## Fe2GeO5 (P42/mbc), (112) surface
r2SCAN results
E_surf: 1.1 J m⁻²